Computed values

[DFT (PBEsol)] Ag2CrS2F (space group P-3m1), spins tetrahedral: magnetic moment = 0.0 Bohr magnetons per atom
[WC] ZrMnPt2 (space group P4/mmm): magnetic moment = 0.7 Bohr magnetons per atom
[PBEsol+SOC] Cu3Au-type VPt3: magnetic moment = 0.3 Bohr magnetons per atom; vs experimental value: saturation moment per atom 0.0253 μB (Cu3Au type, atomically ordered)
[DFT (PBEsol)] Co4Al3Ni (space group Immm, No. 71): magnetic moment = 0.6 Bohr magnetons per atom
[DFT (PBEsol)] LiFeS2 (space group I-42d, No. 122): magnetic moment = 0.0 Bohr magnetons per atom
[DFT (PBEsol)] FeNiMn2O6 (space group R3) (remark: not the ground state; doubtful: the cell isn't fully relaxed): magnetic moment = 1.0 Bohr magnetons per atom
[BEEF-vdW] CrCo2PtN (space group P4/mmm, No. 123): magnetic moment = 1.0 Bohr magnetons per atom
[r2SCAN meta-GGA] CrMnAs2 (space group Pmn21, No. 31): magnetic moment = 1.0 Bohr magnetons per atom
[DFT (PBEsol)] NiMoO3 (space group R-3, No. 148): magnetic moment = 0.2 Bohr magnetons per atom
[HSE06 hybrid DFT] chromium(II) selenide (space group Cmcm, No. 63): magnetic moment = 2.0 Bohr magnetons per atom
[r2SCAN meta-GGA] AgMn2GaSe4 (space group I-42m, No. 121) (remark: not the ground state): magnetic moment = 1.3 Bohr magnetons per atom
[HSE06 hybrid DFT] Mn2HgS2Te (space group I-4m2) (remark: not the ground state): magnetic moment = 1.7 Bohr magnetons per atom
[HSE06+D3(BJ)] TiVPb2S8 (space group P-3m1, No. 164), at the lattice parameters of TiVSn2S8: magnetic moment = 0.1 Bohr magnetons per atom
[r2SCAN meta-GGA] Ba3Fe2CuO8 (space group Pmmm, No. 47): magnetic moment = 0.6 Bohr magnetons per atom
[LDA (VWN)] Au2Mn (space group I4/mmm, No. 139): magnetic moment = 1.3 Bohr magnetons per atom; vs experimental value: saturation moment per atom 1.16 μB (tetragonal, in a saturating field, field-induced ferromagnetic state, extrapolated to infinite field and 0 K, magnetization)
[DFT (PBEsol)] NbWFe2Co8 (space group P-4m2, No. 115), +2.25% biaxial strain parallel to (100): magnetic moment = 1.0 Bohr magnetons per atom
[rVV10] vanadium(III) bromide (space group C2/m, No. 12), ferromagnetic configuration: magnetic moment = 0.5 Bohr magnetons per atom
[HSE06 hybrid DFT] CaMn2O5 (space group Pmmn, No. 59), +3% [001] uniaxial strain, lateral dimensions fixed: magnetic moment = 0.0 Bohr magnetons per atom
[r2SCAN+rVV10] MnRh2In4 (space group P4/mmm, No. 123): magnetic moment = 0.0 Bohr magnetons per atom
[LDA+SOC] Fe2Pt (space group Fd-3m, No. 227), ↑↑ spin arrangement: magnetic moment = 1.6 Bohr magnetons per atom
[PBEsol+SOC] PuRu (space group Pm-3m, No. 221), +1.6% uniaxial strain parallel to [110] (remark: doubtful): magnetic moment = 1.9 Bohr magnetons per atom
[BEEF-vdW] Hf2Mn3Fe (space group R-3m), +2.25% biaxial strain in the (10-10) plane: magnetic moment = 0.6 Bohr magnetons per atom
[sX-LDA] HfPtVS6 (space group P312, No. 149): magnetic moment = 0.1 Bohr magnetons per atom
[HSE06 hybrid DFT] Cr2OSBr2 (space group Pmmn, No. 59): magnetic moment = 1.0 Bohr magnetons per atom